Computed values

formula & space group & system & functional & remark & solute-vacancy binding energy (positive if they attract) [eV] \\
\hline
cubic NiAl & Pm-3m, #221 & vacancy-mediated Ir diffusion, substituting for Ni, as a complex with a vacant Ni site & PBEsol on r²SCAN geometries & not checked against measurements & 0.05 \\
hexagonal MoP & P-6m2, #187 & vacancy-mediated Zn diffusion, substituting for Mo, as a complex with a vacant Mo site & optB86b-vdW on r²SCAN geometries & not checked against measurements; a structure wasn't relaxed in its final electronic state & 0.23 \\
Ru2Al3 & I4/mmm & Ga migration by the vacancy mechanism, on Ru's site, paired with a vacancy of Ru & PBEsol on r²SCAN geometries & not checked against measurements & 0.44 \\
orthorhombic IrSi & Pnma, #62 & vacancy-mediated Au diffusion, Si-substitutional, in a pair with V_Si, axes chosen so that c > a > b & RPBE on r²SCAN geometries & not checked against measurements & 0.58 \\
cubic ScAl & Pm-3m, #221 & vacancy-mediated Ir diffusion, substituting for Al, as a complex with a vacant Al site & r2SCAN & not checked against measurements & 0.33 \\
cubic RuSi & Pm-3m, #221 & vacancy-mediated Nb diffusion, substituting for Ru, as a complex with a vacant Ru site & PBEsol on r²SCAN geometries & not checked against measurements; may not be converged with the cell's size & -0.07 \\
cubic IrAl & Pm-3m, #221 & vacancy-mediated Zn diffusion, substituting for Al, as a complex with a vacant Al site & RPBE on r²SCAN geometries & not checked against measurements & -0.10 \\
cubic TiC & Fm-3m, #225 & vacancy-mediated Sb diffusion, substituting for Ti, as a complex with a vacant Ti site & RPBE on r²SCAN geometries & not checked against measurements & 1.57 \\